rhombohedral Sr₃V₂O₈ [R3̄m, rhombohedral], conduction electrons
functional: HSE06 + SOC
S at carrier concentration 1e+18 cm⁻³ and T = 900 K: -796 uV/K
S at carrier concentration 1e+19 cm⁻³ and T = 900 K: -598 uV/K
S at carrier concentration 1e+20 cm⁻³ and T = 900 K: -400 uV/K
S at carrier concentration 1e+21 cm⁻³ and T = 900 K: -204 uV/K

tetragonal MgHg₃Se₄ [I4̄2m, tetragonal], conduction electrons
functional: HSE06 + SOC
S at carrier concentration 1e+18 cm⁻³ and T = 900 K: -306 uV/K
S at carrier concentration 1e+19 cm⁻³ and T = 900 K: -150 uV/K

triclinic Ag₂PdSnF₈ [P1̄, triclinic], hole carriers
functional: r²SCAN + SOC
remark: The undoped crystal's own electrons and holes change the coefficient by 10 μV/K or more up to 10¹⁸ per cm³ at 900 K, and the second set's often at heavier doping and lower temperature too. Those values hang on the gap, and on giving electrons and holes the same relaxation time. r2SCAN usually makes a gap too narrow. HSE06 gives these bands a gap of 2.94 eV; The holes are so heavy that they may hop rather than move in bands, which the calculation assumes
S at carrier concentration 1e+18 cm⁻³ and T = 900 K: 526 uV/K
S at carrier concentration 1e+19 cm⁻³ and T = 900 K: 616 uV/K
S at carrier concentration 1e+20 cm⁻³ and T = 900 K: 423 uV/K
S at carrier concentration 1e+21 cm⁻³ and T = 900 K: 220 uV/K

Pb3GeO5 [P21], electrons
functional: r²SCAN + SOC
S at carrier concentration 1e+18 cm⁻³ and T = 900 K: -640 uV/K
S at carrier concentration 1e+19 cm⁻³ and T = 900 K: -442 uV/K
S at carrier concentration 1e+20 cm⁻³ and T = 900 K: -251 uV/K
S at carrier concentration 1e+21 cm⁻³ and T = 900 K: -98 uV/K

monoclinic NaH₂AsO₄·H₂O [P2₁/m, monoclinic], hole carriers
functional: r²SCAN + SOC
remark: The holes are so heavy that they may hop rather than move in bands, which the calculation assumes
S at carrier concentration 1e+18 cm⁻³ and T = 900 K: 880 uV/K
S at carrier concentration 1e+19 cm⁻³ and T = 900 K: 682 uV/K
S at carrier concentration 1e+20 cm⁻³ and T = 900 K: 483 uV/K
S at carrier concentration 1e+21 cm⁻³ and T = 900 K: 286 uV/K

monoclinic SrTe₂F₁₀ [C2/c, monoclinic], conduction electrons
functional: HSE06 + SOC
S at carrier concentration 1e+18 cm⁻³ and T = 900 K: -712 uV/K
S at carrier concentration 1e+19 cm⁻³ and T = 900 K: -514 uV/K
S at carrier concentration 1e+20 cm⁻³ and T = 900 K: -316 uV/K
S at carrier concentration 1e+21 cm⁻³ and T = 900 K: -126 uV/K

alpha-CdCrO₄, hole carriers
functional: HSE06 + SOC
S at carrier concentration 1e+18 cm⁻³ and T = 900 K: 745 uV/K
S at carrier concentration 1e+19 cm⁻³ and T = 900 K: 547 uV/K
S at carrier concentration 1e+20 cm⁻³ and T = 900 K: 353 uV/K
S at carrier concentration 1e+21 cm⁻³ and T = 900 K: 187 uV/K

hexagonal AgF [P6₃/mmc, hexagonal], conduction electrons
functional: r²SCAN + SOC
remark: The undoped crystal's own electrons and holes change the coefficient by 10 μV/K or more up to 10¹⁹ per cm³ at 300 K, up to 10¹⁹ at 600 K and up to 10²⁰ at 900 K, and the second set's often at heavier doping and lower temperature too. Those values hang on the gap, and on giving electrons and holes the same relaxation time. r2SCAN usually makes a gap too narrow. HSE06 gives these bands a gap of 1.43 eV
S at carrier concentration 1e+18 cm⁻³ and T = 900 K: -88 uV/K
S at carrier concentration 1e+19 cm⁻³ and T = 900 K: -91 uV/K
S at carrier concentration 1e+20 cm⁻³ and T = 900 K: -104 uV/K

tetragonal CaAgInF₆ [P4₂nm, tetragonal], hole carriers
functional: r²SCAN + SOC
remark: The holes are so heavy that they may hop rather than move in bands, which the calculation assumes
S at carrier concentration 1e+18 cm⁻³ and T = 900 K: 828 uV/K
S at carrier concentration 1e+19 cm⁻³ and T = 900 K: 630 uV/K
S at carrier concentration 1e+20 cm⁻³ and T = 900 K: 431 uV/K
S at carrier concentration 1e+21 cm⁻³ and T = 900 K: 228 uV/K

monoclinic BeSiAsP [Cc, monoclinic], hole carriers
functional: r²SCAN + SOC
S at carrier concentration 1e+18 cm⁻³ and T = 900 K: 669 uV/K
S at carrier concentration 1e+19 cm⁻³ and T = 900 K: 474 uV/K
S at carrier concentration 1e+20 cm⁻³ and T = 900 K: 282 uV/K
S at carrier concentration 1e+21 cm⁻³ and T = 900 K: 119 uV/K

orthorhombic BaY₂O₄ [Cmcm, orthorhombic], hole carriers
functional: r²SCAN + SOC
S at carrier concentration 1e+18 cm⁻³ and T = 900 K: 857 uV/K
S at carrier concentration 1e+19 cm⁻³ and T = 900 K: 659 uV/K
S at carrier concentration 1e+20 cm⁻³ and T = 900 K: 461 uV/K
S at carrier concentration 1e+21 cm⁻³ and T = 900 K: 262 uV/K

monoclinic SrInF₅ [C2/c, monoclinic], conduction electrons
functional: r²SCAN + SOC
S at carrier concentration 1e+18 cm⁻³ and T = 900 K: -578 uV/K
S at carrier concentration 1e+19 cm⁻³ and T = 900 K: -380 uV/K
S at carrier concentration 1e+20 cm⁻³ and T = 900 K: -192 uV/K
S at carrier concentration 1e+21 cm⁻³ and T = 900 K: -60 uV/K

wurtzite CdS, hole carriers
functional: HSE06 + SOC
S at carrier concentration 1e+18 cm⁻³ and T = 900 K: 735 uV/K
S at carrier concentration 1e+19 cm⁻³ and T = 900 K: 536 uV/K
S at carrier concentration 1e+20 cm⁻³ and T = 900 K: 340 uV/K
S at carrier concentration 1e+21 cm⁻³ and T = 900 K: 159 uV/K

triclinic Mg₄ZrN₄ [P1̄, triclinic], conduction electrons
functional: r²SCAN + SOC
S at carrier concentration 1e+18 cm⁻³ and T = 900 K: -518 uV/K
S at carrier concentration 1e+19 cm⁻³ and T = 900 K: -322 uV/K
S at carrier concentration 1e+20 cm⁻³ and T = 900 K: -144 uV/K

cubic Cu₃AsS₄ [P4̄3m, cubic], conduction electrons
functional: r²SCAN + SOC
remark: The undoped crystal's own electrons and holes change the coefficient by 10 μV/K or more up to 10²¹ per cm³ at 300 K, up to 10²¹ at 600 K and up to 10²¹ at 900 K, and the second set's often at heavier doping and lower temperature too. Those values, of which some even have their sign reversed, hang on the overlap, and on giving electrons and holes the same relaxation time. r2SCAN can close a real gap. HSE06 gives these bands no gap
S at carrier concentration 1e+18 cm⁻³ and T = 900 K: 43 uV/K
S at carrier concentration 1e+19 cm⁻³ and T = 900 K: 43 uV/K
S at carrier concentration 1e+20 cm⁻³ and T = 900 K: 42 uV/K
S at carrier concentration 1e+21 cm⁻³ and T = 900 K: 22 uV/K

HfTiSe4 [P2/m], electrons
functional: HSE06 + SOC
S at carrier concentration 1e+18 cm⁻³ and T = 900 K: 61 uV/K
S at carrier concentration 1e+19 cm⁻³ and T = 900 K: -1 uV/K
S at carrier concentration 1e+20 cm⁻³ and T = 900 K: -282 uV/K
S at carrier concentration 1e+21 cm⁻³ and T = 900 K: -167 uV/K

monoclinic BiSbTe₃ [P2₁/m, monoclinic], hole carriers
functional: r²SCAN + SOC
remark: The undoped crystal's own electrons and holes change the coefficient by 10 μV/K or more up to 10¹⁸ per cm³ at 300 K, up to 10²⁰ at 600 K and up to 10²⁰ at 900 K, and the second set's often at heavier doping and lower temperature too. Those values, of which some even have their sign reversed, hang on the gap, and on giving electrons and holes the same relaxation time. r2SCAN usually makes a gap too narrow. HSE06 gives these bands a gap of 0.33 eV
S at carrier concentration 1e+18 cm⁻³ and T = 900 K: -20 uV/K
S at carrier concentration 1e+19 cm⁻³ and T = 900 K: -3 uV/K
S at carrier concentration 1e+20 cm⁻³ and T = 900 K: 145 uV/K
S at carrier concentration 1e+21 cm⁻³ and T = 900 K: 129 uV/K

monoclinic C₁₂H₈FeN₁₀ [C2/m, monoclinic], hole carriers
functional: r²SCAN + SOC
S at carrier concentration 1e+18 cm⁻³ and T = 900 K: 751 uV/K
S at carrier concentration 1e+19 cm⁻³ and T = 900 K: 555 uV/K
S at carrier concentration 1e+20 cm⁻³ and T = 900 K: 356 uV/K
S at carrier concentration 1e+21 cm⁻³ and T = 900 K: 154 uV/K

monoclinic La₂CrO₆ [C2/c, monoclinic], conduction electrons
functional: HSE06 + SOC
remark: The electrons are so heavy that they may hop rather than move in bands, which the calculation assumes
S at carrier concentration 1e+18 cm⁻³ and T = 900 K: -876 uV/K
S at carrier concentration 1e+19 cm⁻³ and T = 900 K: -678 uV/K
S at carrier concentration 1e+20 cm⁻³ and T = 900 K: -480 uV/K
S at carrier concentration 1e+21 cm⁻³ and T = 900 K: -282 uV/K

orthorhombic Cu₂CdSiTe₂S₂ [Fmm2, orthorhombic], hole carriers
functional: HSE06 + SOC
S at carrier concentration 1e+18 cm⁻³ and T = 900 K: 700 uV/K
S at carrier concentration 1e+19 cm⁻³ and T = 900 K: 513 uV/K
S at carrier concentration 1e+20 cm⁻³ and T = 900 K: 319 uV/K
S at carrier concentration 1e+21 cm⁻³ and T = 900 K: 138 uV/K

Cd3BeO4 [Pmn21], holes
functional: r²SCAN + SOC
remark: The undoped crystal's own electrons and holes change the coefficient by 10 μV/K or more up to 10¹⁹ per cm³ at 900 K, and the second set's often at heavier doping and lower temperature too. Those values, of which some even have their sign reversed, hang on the gap, and on giving electrons and holes the same relaxation time. r2SCAN usually makes a gap too narrow. HSE06 gives these bands a gap of 1.84 eV
S at carrier concentration 1e+18 cm⁻³ and T = 900 K: -155 uV/K
S at carrier concentration 1e+19 cm⁻³ and T = 900 K: 576 uV/K
S at carrier concentration 1e+20 cm⁻³ and T = 900 K: 418 uV/K
S at carrier concentration 1e+21 cm⁻³ and T = 900 K: 232 uV/K

AuTe2I [Pmma], holes
functional: r²SCAN + SOC
remark: The undoped crystal's own electrons and holes change the coefficient by 10 μV/K or more up to 10²⁰ per cm³ at 300 K, up to 10²⁰ at 600 K and up to 10²⁰ at 900 K, and the second set's often at heavier doping and lower temperature too. Those values hang on the overlap, and on giving electrons and holes the same relaxation time. r2SCAN can close a real gap. HSE06 gives these bands no gap
S at carrier concentration 1e+18 cm⁻³ and T = 900 K: 10 uV/K
S at carrier concentration 1e+19 cm⁻³ and T = 900 K: 11 uV/K
S at carrier concentration 1e+20 cm⁻³ and T = 900 K: 21 uV/K
S at carrier concentration 1e+21 cm⁻³ and T = 900 K: 58 uV/K

cubic MgCd₇Te₈ [F4̄3m, cubic], hole carriers
functional: r²SCAN + SOC
S at carrier concentration 1e+18 cm⁻³ and T = 900 K: 629 uV/K
S at carrier concentration 1e+19 cm⁻³ and T = 900 K: 433 uV/K
S at carrier concentration 1e+20 cm⁻³ and T = 900 K: 241 uV/K
S at carrier concentration 1e+21 cm⁻³ and T = 900 K: 87 uV/K

monoclinic RhSbAs [P2₁/c, monoclinic], conduction electrons
functional: HSE06 + SOC
S at carrier concentration 1e+18 cm⁻³ and T = 900 K: 42 uV/K
S at carrier concentration 1e+19 cm⁻³ and T = 900 K: -285 uV/K
S at carrier concentration 1e+20 cm⁻³ and T = 900 K: -307 uV/K
S at carrier concentration 1e+21 cm⁻³ and T = 900 K: -154 uV/K